{"compound": "shorted PbTiO3 FeCAP (P4mm phase, (001) orientation) with RuO2-terminated SrRuO3(001) on both sides", "system": "17 cation planes, terminated by PbO, cubic perovskite SrRuO3 electrode lattice-matched to the film by strain, abrupt single-domain supercell, the film's outermost cations at the top interface exchanged entirely for La, polarized away from that La-substituted interface", "method": "LDA on r2SCAN+rVV10 geometries", "remark": "not checked against measurements; sensitive to spin; carriers spilled into the film in r2SCAN+rVV10, so barriers and fields reflect a pinned band edge, not the interface", "out-of-plane electric field Ez inside the film (negative if antiparallel to P) [MV/cm]": -1.8}
{"compound": "interstitial O atom diffusing along the (011) twin boundary of MnP-prototype NiSi", "method": "r2SCAN", "remark": "not checked against measurements; some host atoms leave their sites in the lowest form", "migration barrier along [100] [eV]": 1.13, "migration barrier along [01-1] [eV]": 1.13, "minimum migration barrier over directions, relative to the bulk value [eV]": 0.57, "migration barrier in the easiest direction minus the bulk's, plus the segregation energy [eV]": 0.09}